Calculated properties

When a near-interfacial O_i defect in the SiO2-on-Si(001) structure (model #3) (on the a-SiO2 side, 2.4 Å from interface 1, bonds to Si: 2 at charge 0, 2 at charge -2) is calculated with HSE (remark: one site in one model; the defect moves or rebonds away from this site; its depth differs with its charge; this method missed its lab check), the -1/-2 CTL referenced to the VBM of amorphous SiO2 is 4.83 eV and the energy from the -1/-2 transition level up to the amorphous SiO2 CBM is 2.65 eV.
When missing O atom near the interface of amorphous La2O3 with amorphous SiO2 (6.0 Å deep in the a-SiO2 layer measured from interface 1, bonded to 2 Si) is calculated with HSE (remark: one site in one model; one charge is only metastable; this method missed its lab check), the 0/-1 CTL referenced to the VBM of amorphous SiO2 is 8.28 eV, the energy from the 0/-1 transition level up to the amorphous SiO2 CBM is -0.81 eV, the 0/-2 CTL referenced to the VBM of amorphous La2O3 is 5.30 eV, the energy from the 0/-2 transition level up to the amorphous La2O3 CBM is -0.58 eV, the 0/-2 CTL referenced to the VBM of amorphous SiO2 is 7.30 eV and the energy from the 0/-2 transition level up to the amorphous SiO2 CBM is 0.18 eV.
We ran HSE on a polar-face SiO2/4H-SiC structure with one C atom near the interface replaced by O (SiO2 on C-face 4H-SiC(000-1), interface 2, 6.2 Å deep in the 4H-SiC, site with 4 Si neighbours) (remark: one site in one model; this method missed its lab check) and found that its +1/0 CTL referenced to the VBM of amorphous SiO2 is 4.83 eV and its energy from the +1/0 transition level up to the amorphous SiO2 CBM is 2.64 eV.